Calculated properties

Task: estimate the r²SCANh result for Tl3Cu7Mg16Al6Se32 (P-42m).
Answer: V/N 24.9 A^3/atom